HSE06 gives In2Se in P-3m1 (remark: without LO-TO splitting) a highest zone-center phonon of 115 cm⁻¹.
r²SCAN gives monoclinic Ca4Cu2SbAsBi2 in #8 (remark: without LO-TO splitting) a highest zone-center phonon of 241 cm⁻¹.
rVV10 gives NbWSe2Te2 in P3m1 (remark: without LO-TO splitting) a highest zone-center phonon of 273 cm⁻¹.
r²SCAN predicts that cubic Ba2ZrSnO6 in #225 (pressure: 6 GPa) (remark: without LO-TO splitting) has a highest zone-center phonon of 823 cm⁻¹.
PBEsol gives Pb5SeTe4 in R-3m (remark: without LO-TO splitting) a highest zone-center phonon of 130 cm⁻¹.
PBEsol predicts that monoclinic Zr2Co2NiIr in #12 (remark: without LO-TO splitting) has a highest zone-center phonon of 319 cm⁻¹.
PBEsol predicts that Cu2In in Cmcm (+1% biaxial strain in the (001) plane) (remark: without LO-TO splitting) has a highest zone-center phonon of 226 cm⁻¹.
PBEsol gives LaCuGe3 in I4mm (remark: without LO-TO splitting) a highest zone-center phonon of 234 cm⁻¹.